* AuLiF5 (space group P-1): r²SCAN shifted to the HSE06 gap refractive index at 589 nm (at 24° from c) 1.71, refractive index at 589 nm (at 48° from b) 1.73, refractive index at 589 nm (at 21° from a) 1.77